DFT results

## Co2RhRu (P3m1), under biaxial strain of +1.5% in the (0001) plane
rSCAN results
net magnetization: 0.91 Bohr magnetons per atom

## Rb2MnTe2 (Ibam), -2.25% biaxial strain in the (001) plane
mBJ results
net magnetization: 1.00 Bohr magnetons per atom

## NbFeBa2O6 (P4/mmm)
HSE03 results
remark: not the ground state
net magnetization: 0.50 Bohr magnetons per atom

## Ni4PtFe (P3m1), under biaxial strain of +1% in the (0001) plane
PBE results
net magnetization: 0.92 Bohr magnetons per atom

## Cu4Co3 (R-3m)
LDA results
net magnetization: 0.59 Bohr magnetons per atom

## NiCrSe2 (P-3m1), +1.6% [1-100] uniaxial strain, lateral dimensions fixed
r2SCAN results
net magnetization: 0.50 Bohr magnetons per atom

## Co2As (P4/nmm)
r2SCAN results
net magnetization: 0.45 Bohr magnetons per atom

## hcp Tb (P63/mmc)
PBEsol results
net magnetization: 5.95 Bohr magnetons per atom
experiment: saturation moment per atom = 9.34 μB (extrapolated to 0 K)

## Bi2CoO4 (P42/mbc)
r2SCAN results
net magnetization: 0.00 Bohr magnetons per atom

## Mn2P2S3Se3 (R3), under biaxial strain of +2% in the (0001) plane
rev-vdW-DF2 results
net magnetization: 0.00 Bohr magnetons per atom

## MnPd3 (Pm-3m)
r²SCAN+rVV10 results
net magnetization: 1.24 Bohr magnetons per atom

## RuH3 (R-3c), at 4 GPa
PBE results
net magnetization: 0.00 Bohr magnetons per atom

## VHfSe4, 2D sheet
HSEsol results
net magnetization: 0.20 Bohr magnetons per atom

## GaFe3Zr2 (P63/mmc)
LDA results
net magnetization: 0.56 Bohr magnetons per atom

## Mn2TeSe (R-3m)
LDA results
net magnetization: 0.00 Bohr magnetons per atom

## Co4Fe (C2/m)
SCAN results
net magnetization: 1.94 Bohr magnetons per atom
experiment: Fe0.2Co0.8 (alloy): saturation moment per atom = 1.95 μB

## TiVS3Se (P3m1), on the lattice of TiMoS3Se
LDA (VWN) results
net magnetization: 0.06 Bohr magnetons per atom

## W2NiLi2O8 (P-1), (010) biaxial strain, ε∥ = +2%, ε⊥ = 0
PBE results
net magnetization: 0.15 Bohr magnetons per atom

## NbCrC2 (R-3m)
revPBE results
net magnetization: 0.43 Bohr magnetons per atom

## VW2MoS8 (P3m1), on the lattice of TaW2MoS8
PBE results
net magnetization: 0.07 Bohr magnetons per atom

## Ga8CrEu2 (P4/mmm)
PBE+U results
net magnetization: 1.03 Bohr magnetons per atom

## Mn2ReCSn (P4/mmm)
SCAN results
net magnetization: 1.01 Bohr magnetons per atom

## AgRu (P4/mmm)
r2SCAN results
remark: doubtful
net magnetization: 0.75 Bohr magnetons per atom

## Fe2OS (R-3m), on the lattice of Co2OS
SCAN results
net magnetization: 0.00 Bohr magnetons per atom

## Sr3Ru2O7 (I4/mmm)
PBE results
net magnetization: 0.33 Bohr magnetons per atom

## V2TiLiO6 (Cm), under biaxial strain of -0.8% in the (100) plane
PBE+U results
net magnetization: 0.30 Bohr magnetons per atom

## Zn2MnO3 (Immm)
PBE+U results
net magnetization: 0.00 Bohr magnetons per atom

## WVS4 (P-6m2)
PBE+D3(BJ) results
net magnetization: 0.13 Bohr magnetons per atom

## InNdLi2 (Fm-3m)
PBEsol results
remark: not the ground state
net magnetization: 0.86 Bohr magnetons per atom

## Ni6Pd3Fe2Mn (Pm), ε_[001] = +0.75%, uniaxial
PBEsol results
net magnetization: 1.19 Bohr magnetons per atom

## MnCoNi6 (P4/mmm), +1.6% biaxial strain in the (001) plane, other dimensions held
LDA results
net magnetization: 1.08 Bohr magnetons per atom

## VNaOH3 (P-1), at the lattice parameters of NaNbOH3
r2SCAN results
net magnetization: 0.17 Bohr magnetons per atom